We ran r²SCAN+rVV10 on LiMo2AsS3 (Pm) and found that its enthalpy of formation is -0.88 eV per atom.
When Fe2O(O2)2 (Imm2) is calculated with r²SCAN+U, the magnetization M is 0.00 μB/atom.